First-principles data

Q: What does r2SCAN meta-GGA give for YZnSn (P63/mmc, No. 194)?
A: The net magnetization is 0.0 μB per atom.

Q: What does DFT (PBE) give for CeIrIn (P-62m, No. 189)?
A: The net magnetization is 0.0 μB per atom.